BaInGe (P3m1) | PBEsol | density of states within about 0.2 eV of the Fermi level: 0.471 states/eV per atom | mean Fermi velocity: 5.449 10⁵ m/s
VMo (Pmmn), (100) surface, 9.2 Å film | PBEsol | density of states within about 0.2 eV of the Fermi level: 1.059 states/eV per atom
Ta5W4Ru, (110)-cut slab, about 9 Å thick | vdW-DF2 | density of states within about 0.2 eV of the Fermi level: 0.770 states/eV per atom
IrGe (100) (Pnma), 8.3 Å film | HISS+SOC | density of states within about 0.2 eV of the Fermi level: 0.369 states/eV per atom
YCo2Ga2 (P4/nmm), (100) surface, 8.1 Å film | PBEsol | density of states within about 0.2 eV of the Fermi level: 0.888 states/eV per atom | spin polarisation near the Fermi level: -13.14 % | largest spin moment on one atom: 0.916 μB
Ti2Pd2Sn (0001) (R-3m), 14.2 Å film | vdW-DF | density of states within about 0.2 eV of the Fermi level: 0.830 states/eV per atom | spin polarisation near the Fermi level: 34.31 % | largest spin moment on one atom: 0.707 μB
MoRu3Si2, (110)-cut slab, about 8 Å thick (on the ordered crystal's own axes), with Co for the outermost Ru | PBEsol | density of states within about 0.2 eV of the Fermi level: 0.670 states/eV per atom
TaSnPt2Se8 (Pm), two-dimensional crystal, 1 layer | r2SCAN | density of states within about 0.2 eV of the Fermi level: 0.292 states/eV per atom
Sr2MgPt2Sn3 (010) (Cm), 11.1 Å film | PBEsol | density of states within about 0.2 eV of the Fermi level: 0.461 states/eV per atom
Sc6PtSe2 (10-10) (P-62m), 6.5 Å film | MS-B86bl | density of states within about 0.2 eV of the Fermi level: 1.211 states/eV per atom
Mg5Rh4Pd (110) (P4/mmm), 6.6 Å film | PBEsol (remark: doubtful) | density of states within about 0.2 eV of the Fermi level: 0.956 states/eV per atom
CaMgIn (P4/nmm), (100) surface, 8.9 Å film | r2SCAN | density of states within about 0.2 eV of the Fermi level: 0.502 states/eV per atom
Nb2Rh (100) (I4/mcm), 12.4 Å film | HSE06 | density of states within about 0.2 eV of the Fermi level: 0.839 states/eV per atom
CaPdBi, (110)-cut slab, about 7 Å thick, with Y for the outermost Ca | HSE06 (remark: doubtful) | density of states within about 0.2 eV of the Fermi level: 0.558 states/eV per atom
CrB4 (Pnnm), (001) surface, 7.1 Å film | LDA | density of states within about 0.2 eV of the Fermi level: 0.378 states/eV per atom | spin polarisation near the Fermi level: -12.72 % | largest spin moment on one atom: 1.057 μB
Fe5Co4Ni (110) (P4/m), 8.8 Å film | HSEsol | density of states within about 0.2 eV of the Fermi level: 0.235 states/eV per atom | spin polarisation near the Fermi level: 7.93 % | largest spin moment on one atom: 3.415 μB
La3CoAl3Sn2 (10-10) (P-62m), 6.4 Å film | HSE12s (remark: doubtful) | density of states within about 0.2 eV of the Fermi level: 0.654 states/eV per atom
CuSn2, (001)-cut slab, about 12 Å thick, with In for the outermost Sn | HSE06 | density of states within about 0.2 eV of the Fermi level: 0.426 states/eV per atom
V4C3 (R-3m) | r²SCAN+D3(BJ)-ATM | density of states within about 0.2 eV of the Fermi level: 0.460 states/eV per atom
Y6Rh5Ga (Immm), (001) surface, 14.5 Å film | HSE06 (remark: doubtful) | density of states within about 0.2 eV of the Fermi level: 0.552 states/eV per atom
Zr6AlAs2 (P-62m) | HSE06 | density of states within about 0.2 eV of the Fermi level: 0.225 states/eV per atom
Ru2PtGa3 (P4/mmm) | WC | density of states within about 0.2 eV of the Fermi level: 0.460 states/eV per atom
Zr2TaSe5Te (Cm), two-dimensional crystal, 1 layer | r²SCAN+D3(BJ) | density of states within about 0.2 eV of the Fermi level: 0.359 states/eV per atom
Ti2CuAl4 (11-20) (R3m), 4.2 Å film | PBEsol (remark: doubtful: the cells may differ in a second way, such as a distortion that only some of them made, so their differences needn't come from the stated change) | density of states within about 0.2 eV of the Fermi level: 1.020 states/eV per atom
La2AgCu (010) (Pmn21), 22.4 Å film | HSE12 | density of states within about 0.2 eV of the Fermi level: 0.554 states/eV per atom
Zr6MoRh (100) (I4/mmm), 4.6 Å film | HSE06 | density of states within about 0.2 eV of the Fermi level: 0.917 states/eV per atom
NbV5W4 (110) (P4/mmm), 8.6 Å film | PBEsol | density of states within about 0.2 eV of the Fermi level: 1.049 states/eV per atom
TiWCu, (100)-cut slab, about 8 Å thick (on the ordered crystal's own axes) | HSE12s | density of states within about 0.2 eV of the Fermi level: 0.726 states/eV per atom
Zr4AgZn (110) (P4/mmm), 9.2 Å film | r2SCAN | density of states within about 0.2 eV of the Fermi level: 1.085 states/eV per atom
V3Cr2 (001) (I4/mmm), 14.5 Å film | PBEsol | density of states within about 0.2 eV of the Fermi level: 1.077 states/eV per atom
ZrTa5Nb4 (110) (P4/mmm), 9.3 Å film | HSE06 | density of states within about 0.2 eV of the Fermi level: 0.950 states/eV per atom
Hf2PdSi2 (100) (C2/m), 13.4 Å film | r2SCAN | density of states within about 0.2 eV of the Fermi level: 0.451 states/eV per atom